With rev-vdW-DF2, we obtain for an ordered monolayer of the sulfonic acid C10H5F17O3S (R-SO3H → RSO3* + H*, R = 1H,1H,2H,2H-perfluorodecyl, H* on a surface anion) on bare GaN(10-10) (2.03 molecules per nm², 1 per cell) a gauche defect count of the molecular tails of 0 per cell, an average number of molecule–surface bonds of 2 per molecule and a mean bonding distance between oxygen in the molecule and gallium in the surface of 1.98 Å.